Calculated properties

Within DFT (PBEsol), Sc2N in R-3m is found to have an energy of formation of -1.40 eV/atom.
Mg3ZnTe4 in I-42m was studied in HSE06 hybrid DFT, where its energy of formation equals -0.93 eV/atom.
Within r2SCAN+rVV10, HfTaSe4 in C2/m is found to have an energy of formation of -1.20 eV/atom.
Ta8Os in R-3 was studied in r2SCAN+rVV10, where its energy of formation equals -0.16 eV/atom.